Relaxed structures from a DFT study of an O vacancy near the interface of GeO2 on Ge(001)

They can include metastable forms and reference structures, such as a clean host or a free molecule. Learned potentials proposed many of the starting structures, and made any amorphous part.

A periodic cell (Ge248H12O125, charge -1, net moment 1 μB), relaxed in HSE06:
385
Lattice="11.3532 11.3532 0 -11.3532 11.3532 0 0.4811 -0.3806 28.5721" pbc="T T T"
H 4.353 9.248 0.065
H -7.014 9.311 0.079
O -6.316 16.179 0.14
O 4.996 16.216 0.145
O 5.862 11.806 0.557
O -5.549 11.912 0.574
O -2.783 8.249 0.823
O 3.155 14.191 0.849
O -2.745 19.593 0.83
O -8.186 14.188 0.854
H -0.189 5.441 1.04
H -0.193 16.8 1.056
Ge 2.007 7.422 1.286
Ge -1.593 9.485 1.331
Ge -4.151 12.719 1.32
Ge 7.207 12.683 1.299
Ge 2.034 18.786 1.302
Ge -1.57 20.831 1.34
Ge -9.382 13.012 1.442
Ge 1.967 13.002 1.431
Ge -1.168 4.371 1.528
Ge -7.49 9.173 1.509
Ge 3.855 9.152 1.489
Ge -7.068 15.393 1.524
Ge 4.273 15.387 1.527
Ge -1.172 15.73 1.545
Ge -3.907 18.467 1.611
Ge -3.901 7.118 1.665
Ge 0.191 8.389 2.669
Ge -8.306 11.181 2.718
Ge -2.755 11.199 2.667
Ge 3.049 11.169 2.698
Ge 8.614 11.195 2.665
Ge 0.202 19.74 2.681
Ge 0.173 2.752 2.753
Ge 2.934 5.644 2.754
Ge 5.739 8.35 2.849
Ge -5.448 14.136 2.841
Ge 0.173 14.101 2.75
Ge 5.907 14.113 2.814
Ge 2.936 16.993 2.766
Ge -5.617 8.361 2.873
Ge -2.616 5.589 3.028
Ge -2.636 16.955 3.018
Ge 1.518 9.879 4.147
Ge -1.282 12.618 4.092
Ge 10.076 12.616 4.093
Ge 1.546 4.196 4.19
Ge -9.832 9.879 4.159
Ge -4.169 9.867 4.182
Ge 7.185 9.858 4.165
Ge -6.867 12.606 4.167
Ge 4.484 12.596 4.154
Ge 1.541 15.544 4.193
Ge -4.102 4.149 4.301
Ge 4.401 6.909 4.273
Ge -1.144 7.039 4.271
Ge -4.098 15.517 4.318
Ge 4.397 18.263 4.285
Ge -1.15 18.387 4.267
Ge -8.338 14.08 5.536
Ge 3.018 14.075 5.53
Ge -2.643 2.687 5.602
Ge -8.393 8.423 5.591
Ge 2.961 8.422 5.578
Ge -2.681 8.454 5.574
Ge 0.11 11.254 5.595
Ge -2.642 14.043 5.606
Ge -2.682 19.809 5.571
Ge 0.11 22.608 5.601
Ge 0.199 5.58 5.689
Ge 5.852 11.248 5.66
Ge -5.505 11.253 5.674
Ge -5.544 16.897 5.713
Ge 0.192 16.93 5.688
Ge 5.815 16.889 5.706
Ge -1.252 4.135 7.033
Ge -4.085 7.016 7.008
Ge -6.955 9.818 7.028
Ge -1.291 9.846 7.043
Ge 4.398 9.818 7.018
Ge 10.059 9.846 7.044
Ge -9.786 12.687 6.97
Ge 1.567 12.686 6.965
Ge -1.252 15.487 7.039
Ge -4.085 18.376 7.01
Ge 1.607 7.005 7.073
Ge -4.068 12.664 7.061
Ge 7.285 12.659 7.055
Ge -6.962 15.456 7.065
Ge 4.393 15.452 7.061
Ge 1.601 18.355 7.074
Ge 0.179 2.728 8.447
Ge -2.685 5.58 8.415
Ge -5.511 8.409 8.446
Ge 0.139 8.41 8.448
Ge 5.841 8.415 8.445
Ge -8.382 11.262 8.403
Ge 2.974 11.262 8.397
Ge 0.182 14.079 8.448
Ge -2.687 16.936 8.416
Ge 0.136 19.764 8.449
Ge 3.005 5.562 8.487
Ge -2.677 11.25 8.501
Ge 8.674 11.251 8.501
Ge -5.511 14.067 8.466
Ge 5.844 14.064 8.462
Ge 3.006 16.912 8.483
Ge -4.098 4.176 9.838
Ge -9.776 9.836 9.831
Ge 1.581 9.836 9.827
Ge -6.965 12.654 9.848
Ge 4.389 12.653 9.845
Ge -4.099 15.533 9.84
Ge -1.231 1.318 9.887
Ge 1.574 4.139 9.897
Ge -6.909 6.984 9.879
Ge -1.283 6.98 9.861
Ge 4.445 6.987 9.88
Ge -4.116 9.825 9.897
Ge 7.235 9.829 9.899
Ge -1.229 12.67 9.886
Ge 1.577 15.491 9.896
Ge -1.285 18.334 9.864
Ge -2.659 2.788 11.249
Ge -2.658 14.142 11.245
Ge 0.189 -0.129 11.285
Ge 3.012 2.716 11.313
Ge -5.51 5.55 11.299
Ge 0.135 5.568 11.284
Ge 5.842 5.552 11.301
Ge -8.343 8.438 11.256
Ge -2.691 8.393 11.307
Ge 3.012 8.44 11.257
Ge 8.659 8.396 11.307
Ge -5.582 11.238 11.282
Ge 0.193 11.223 11.282
Ge 5.771 11.243 11.285
Ge 3.015 14.069 11.312
Ge 0.138 16.921 11.282
Ge 1.585 7.008 12.63
Ge -4.152 12.74 12.569
Ge 7.2 12.744 12.577
Ge 1.587 18.361 12.633
Ge 1.62 1.252 12.723
Ge -1.257 4.16 12.742
Ge 4.42 4.151 12.738
Ge -4.123 6.971 12.726
Ge 7.227 6.975 12.727
Ge -1.219 9.803 12.691
Ge 10.127 9.806 12.694
Ge 1.622 12.605 12.72
Ge -1.256 15.514 12.737
Ge 4.423 15.504 12.739
Ge -6.981 9.838 12.763
Ge 4.372 9.84 12.764
Ge -2.727 11.318 13.89
Ge 8.618 11.317 13.901
Ge 0.21 2.685 14.087
Ge 2.957 5.608 14.084
Ge -5.582 8.371 14.144
Ge 0.238 8.38 14.13
Ge 5.769 8.374 14.148
Ge 0.211 14.04 14.082
Ge -5.504 14.063 14.136
Ge 5.852 14.07 14.145
Ge 2.961 16.961 14.086
Ge 0.233 19.734 14.127
Ge -2.685 5.598 14.16
Ge -2.684 16.952 14.152
Ge -8.368 11.234 14.282
Ge 2.985 11.237 14.28
Ge -4.052 9.865 15.307
Ge 7.288 9.87 15.325
Ge -1.295 12.609 15.375
Ge 10.053 12.612 15.381
Ge 1.614 4.127 15.488
Ge -1.184 6.966 15.55
Ge -4.098 15.509 15.546
Ge 1.613 15.48 15.485
Ge -1.188 18.322 15.546
Ge -4.099 4.163 15.566
Ge 4.254 7.036 15.612
Ge -6.839 12.622 15.646
Ge 4.512 12.624 15.645
Ge 4.263 18.386 15.617
Ge 1.552 9.773 15.73
Ge 1.546 21.127 15.729
Ge -2.195 8.946 16.56
Ge 9.154 8.947 16.561
Ge -0.47 10.771 16.723
Ge 10.878 10.772 16.725
Ge -2.415 2.888 16.804
Ge 5.635 5.458 16.838
Ge -2.414 14.241 16.79
Ge 3.327 3.045 16.909
Ge -0.013 5.272 16.888
Ge -5.331 11.136 16.897
Ge 6.006 11.145 16.915
Ge 3.325 14.397 16.904
Ge -0.015 16.628 16.881
Ge 5.633 16.815 16.87
O -1.259 4.101 17.313
Ge 2.95 8.406 17.299
O -1.266 15.46 17.301
Ge 2.944 19.753 17.291
O 4.493 4.259 17.492
O 4.482 15.613 17.493
H -4.434 11.986 17.796
H 6.912 12.003 17.797
O 6.436 6.448 18.082
H 0.592 5.648 18.221
O -4.966 6.425 18.157
O -2.929 8.79 18.171
O 8.44 8.792 18.18
H 0.587 17.008 18.212
O -2.9 13.526 18.335
O 8.452 13.521 18.345
O 2.527 2.454 18.368
Ge -6.648 9.726 18.389
Ge 4.69 9.748 18.423
O -0.545 11.482 18.353
O 10.809 11.48 18.359
O 2.539 13.808 18.367
O 2.087 7.433 18.575
O 2.103 18.782 18.584
O -0.668 7.477 19.349
O -7.373 11.078 19.265
O 3.935 11.061 19.307
O -0.651 18.825 19.358
O -4.602 15.284 19.547
O -5.822 8.73 19.602
O 5.561 8.74 19.601
O 6.742 15.268 19.569
Ge -4.993 7.202 19.724
Ge 6.383 7.204 19.656
Ge -2.15 8.37 19.669
O 1.089 9.71 19.686
Ge -2.135 19.716 19.675
O 1.106 21.065 19.675
Ge 0.963 7.978 19.816
Ge -3.11 14.391 19.83
Ge 8.23 14.369 19.849
Ge 0.978 19.334 19.823
Ge -0.282 10.768 19.915
Ge 11.084 10.765 19.917
Ge 2.592 2.938 20.042
Ge 2.603 14.3 20.04
O -1.732 3.99 20.204
O -1.717 15.356 20.189
O 3.838 4.125 20.251
O 3.849 15.491 20.27
O 1.097 3.721 20.43
O -3.396 7.438 20.43
O 7.96 7.424 20.413
O 1.107 15.106 20.386
O -1.647 9.825 20.499
O 9.725 9.816 20.508
Ge -5.867 15.772 20.672
Ge 5.497 15.757 20.713
O 5.547 6.153 20.777
O -5.742 6.134 20.894
Ge -7.369 11.584 20.921
O 0.177 0.686 20.973
Ge 3.921 11.563 20.98
O 0.134 12.052 20.97
O -8.486 12.905 21.053
O 2.82 12.915 21.053
O -3.335 13.291 21.159
O 8.004 13.266 21.171
Ge -0.394 3.879 21.314
O 5.548 12.125 21.295
Ge -0.37 15.25 21.29
O -5.762 12.092 21.351
O 1.247 7.544 21.474
O 1.261 18.94 21.492
O -7.818 10.227 21.902
O 3.433 10.269 21.987
O -0.427 5.399 22.111
Ge -4.794 13.314 22.119
Ge 6.536 13.276 22.13
O -5.478 14.921 22.143
O -0.401 16.779 22.067
O 5.889 14.907 22.182
O -0.645 2.709 22.57
O -5.659 8.406 22.588
O -0.594 14.1 22.57
Ge -0.054 1.076 22.657
Ge -0.079 12.442 22.653
Ge 0.44 6.72 22.805
Ge 0.451 18.079 22.805
Ge 4.513 9.354 23.127
Ge -6.908 9.499 23.191
O 10.171 11.295 23.278
O -1.269 11.36 23.267
Ge 6.131 7.119 23.515
O -0.923 7.546 23.591
O 3.458 14.152 23.615
O 1.376 1.026 23.653
O 3.437 2.946 23.66
O -3.646 6.42 23.708
O 1.306 12.323 23.699
O -0.856 18.876 23.663
Ge -5.226 7.175 23.777
O -4.393 12.926 23.75
O 6.94 12.886 23.755
O -3.57 17.59 23.822
O 1.669 6.278 23.943
O 1.763 17.595 23.859
H 3.822 3.773 23.975
O 4.606 6.097 24
H 3.968 14.867 24.006
O 4.694 17.499 23.98
O -8.092 8.625 24.121
O 3.196 8.64 24.133
O -6.295 10.827 24.141
O 5.025 10.788 24.133
Ge 2.137 2.283 24.596
Ge -2.114 6.727 24.599
Ge 3.197 6.962 24.566
O -3.416 10.414 24.629
O 7.943 10.392 24.563
Ge 6.531 11.427 24.629
Ge 2.166 13.54 24.602
Ge -2.083 17.998 24.633
Ge 3.209 18.29 24.558
Ge -4.784 11.495 24.651
O 0.966 3.528 24.904
Ge -1.809 11.099 24.909
Ge 9.527 11.077 24.893
O 6.115 8.18 24.999
O 1.095 14.857 24.967
O -1.322 5.258 25.122
O -1.154 16.591 25.148
O -5.307 8.234 25.175
O -0.885 9.807 25.606
O 10.428 9.797 25.647
H -1.819 12.359 25.749
H 9.515 12.355 25.705
Ge -0.126 4.318 25.984
O -2.624 7.635 26.017
O 2.869 12.804 26.012
O -8.533 12.886 26.016
Ge -0.024 15.632 26.033
O -2.582 18.921 26.061
O 3.044 6.74 26.315
O -4.944 12.041 26.301
O 6.438 11.971 26.296
O 3.101 18.075 26.289
Ge 7.085 7.936 26.39
Ge -4.255 8.021 26.53
O -9.675 10.232 26.467
O 1.7 10.161 26.523
O -0.991 3.024 26.797
O -0.907 14.348 26.848
Ge 0.164 9.457 26.925
Ge 0.18 20.81 26.913
O 0.407 7.742 27.017
O 0.504 19.105 26.96
Ge -8.695 11.524 27.069
Ge 2.689 11.464 27.085
O 0.827 5.115 27.219
O 6.371 6.56 27.206
O -4.946 6.62 27.294
O 0.928 16.452 27.264
Ge 1.71 6.633 27.431
O 6.857 9.349 27.422
Ge 1.77 17.988 27.444
O -4.461 9.461 27.492
O 4.213 10.748 27.526
O -7.161 10.781 27.465
Ge 5.96 10.852 27.526
Ge -5.424 10.941 27.553
O -3.258 4.338 27.689
O -3.221 15.679 27.657
Ge -2.002 3.226 28.216
Ge -1.977 14.579 28.222
Ge -4.411 5.422 28.448
Ge -4.401 16.769 28.373
O -0.55 9.944 28.452
O -9.553 12.028 28.503
O 1.806 12.01 28.494
O 8.625 13.009 28.55
O -0.474 21.27 28.473
O -2.722 13.014 28.563
